(110) cubic MoVNb2 surface [Fm-3m, cubic], 4.5 Å thick film | GGA-PBEsol | density of electronic states g(E) within roughly 0.2 eV on either side of the Fermi level: 1.589 states/eV per atom
TlCrOsO6 [P312], (11-20) surface, 10.2 Å film | GGA-PBEsol | maximum local spin moment: 1.678 μ_B